Simulation summary

Hf3ZnGa3 in No. 12, (1 0 0) face, film thickness 9.5 Å by HISS => density of states within about 0.2 eV of the Fermi level 0.429 states/eV per atom